{"compound": "tetragonal CaAlIn5", "space_group": "P4/mmm", "method": "r2SCAN", "theoretical band gap [eV]": 0.00}